Computed values

yttrium indium selenide YInSe3 (space group P3m1) | N12-SX | theoretical direct band gap: 1.522 eV | hole conductivity effective mass (directional harmonic mean): 0.586 m_0
TaS2H (space group R3m), sheet, 2-layer | HSE12 | theoretical direct band gap: 3.441 eV
ordered Ge0.5Si0.5O2 (space group P-421m), (001) surface plane, 11.2 Å thick | PBE0@PBE | theoretical direct band gap: 3.712 eV
Al2BP3 (space group Imm2) | HSE12s | theoretical direct band gap: 1.869 eV
Sr2Sb2Te (space group I4/mmm), (100) surface plane, 4.3 Å thick | r2SCAN | theoretical direct band gap: 0.720 eV
AgBi2S3Cl (space group P21/m), (010) surface plane, 6.0 Å thick | HSE06@PBE | theoretical direct band gap: 1.917 eV
strontium calcium germanide SrCaGe (space group P4/nmm), (100) surface plane, 17.1 Å thick | HISS | theoretical direct band gap: 0.722 eV
indium aluminum phosphide InAl2P3 (space group Cc), (010) surface plane, 17.8 Å thick | HISS | theoretical direct band gap: 2.621 eV